Simulation summary

At the binary-encounter-Bethe (BEB) theory on Hartree-Fock orbitals with an ωB97M-V threshold level, gaseous BOF (name: fluorooxoboron) (remark: not checked against measurements) shows a maximum total electron-impact ionization cross section of 3.76 Å² and an incident electron energy at maximum ionization cross section of 104 eV.
At the PBE0-D3(BJ)//ωB97X-D3(BJ) level, the dissociative attachment process e + NH2OH → H⁻ + H2NO in the gas phase (parent molecule: hydroxylamine) (remark: not checked against measurements) shows a 0 K thermochemical threshold energy of 2.37 eV.
According to r²SCAN, an In atom (bonded to 5 O; 3.90 Å from the defect) at an O vacancy (charge +2; the missing O was bonded to 2 In, 1 Ga and 1 Zn; nearest metals Ga at 2.0 Å, Zn at 2.0 Å, In at 2.2 Å, In at 2.7 Å and In at 2.8 Å) in low-density a-InGaZnO4 model with ρ = 5.53 g·cm⁻³ (remark: not checked against measurements; a learned potential made the glass; without the cell's charged background, about 0.2 eV higher per unit of positive charge; with the core hole its sign may differ) has an initial-state contribution to the In 1s binding energy shift from the average over In atoms in the defect-free film of 0.08 eV and an initial-state ΔBE(In 1s) vs. the same atom without the defect of 0.00 eV.
According to optB88-vdW//rev-vdW-DF2, SiI3OCH(CH2N(CH3)2)(CH3) adsorbed on Ni/Si-terminated NiSi(111) (remark: the same calculation in rev-vdW-DF2 missed its lab check) has an adsorption energy (negative values indicate binding) of -1.93 eV and a formation energy (against CH4(g), NH3(g), H2O(g), SiH4(g), HI(g) and H2(g)) of -0.47 eV.
According to HSE06 ΔSCF, the mean line of the regular Ge atoms inside the Ge in a stack of model structure 2 for the GeO2-on-Ge(001) system (remark: one small model of the interface) has a difference of the Ge 2p binding energy from that of gaseous GeH4 (the solid's counted from the valence band maximum of Ge, and the gas's from the vacuum level) of -7.54 eV.
At the transition-state theory on optB88-vdW//r2SCAN+rVV10 level, tricarbonyl(1,3-cyclohexadiene)ruthenium adsorbed on pristine TiN(100) (A = 1.16 nm² per cell) (remark: not checked against measurements) shows an E_a(molecular desorption, 250 °C) in the Arrhenius rate law of 1.29 eV, a base-10 logarithm of the rate constant for desorption of the intact molecule in s⁻¹ at 150 °C of 4.9, a base-10 logarithm of the rate constant for desorption of the intact molecule in s⁻¹ at 250 °C of 7.9, a base-10 logarithm of the rate constant for desorption of the intact molecule in s⁻¹ at 350 °C of 9.9 and a base-10 logarithm of the rate constant for desorption of the intact molecule in s⁻¹ at 450 °C of 11.3.
At the scalar-relativistic LDA level, an isolated pair of neutral Pd and Pb atoms (lowest electronic state found, relative to the separate atoms) (remark: not checked against measurements) shows an interatomic potential energy U(r) at r = 0.9 Å of 493.6 eV, an interatomic potential energy U(r) at r = 1 Å of 313.3 eV and an interatomic potential energy U(r) at r = 1.1 Å of 202.0 eV.
According to r2SCAN-D4//ωB97X-D3(BJ), the reactant adduct in the vapor-phase protolysis step Ga(C2H5)3 + HCOOH → Ga(C2H5)2(HCOO) + C2H6 (total electron spin 0) (remark: not checked against measurements) has an enthalpy relative to the separated reactants at 298 K of -55.7 kJ/mol.
According to PBEsol ΔSCF on r2SCAN+rVV10 geometries, an N atom (bonded to 2 H and N, and to Hf of the surface; donating an H bond to O) of intact adsorbed N2H4 on hydroxylated monoclinic HfO2(-111), with 2.3 terminal OH and 2.3 bridging OH per nm² (coverage 0.76 per nm²) (remark: not checked against measurements) has a N 1s core-electron binding energy shift (ΔCEBE) relative to N bound to 2 H and N in an isolated N2H4 molecule of -0.40 eV.
According to dielectric-dependent range-separated hybrid r2SCAN, Na adsorbed on a freestanding phosphorene monolayer has a lowest-energy charge state for a mid-gap Fermi level of 1 e, a most positive stable charge state of 1 e and a lowest stable charge state of -1 e.
According to B2GP-PLYP-D3(BJ)//ωB97X-D3(BJ), the reaction TiCl3(OH)(g) + e⁻ → TiCl3⁻(g) + OH(g) (remark: not checked against measurements) has a 0 K thermochemical threshold energy of 2.51 eV.
According to BEEF-vdW on rev-vdW-DF2 geometries, an ordered monolayer of the phosphonic acid C4H11O3P (R-PO(OH)2 → RPO3H* + H*, R = butyl, H* on a surface anion) on pristine (001) facet of monoclinic-phase WO3 (remark: this kind of calculation missed its lab check; at one density or more, protons moved, so the layer isn't quite the equation's product) has a coverage Γ with the lowest energy per adsorbed molecule (1.84 or 3.69) of 1.84 molecules/nm².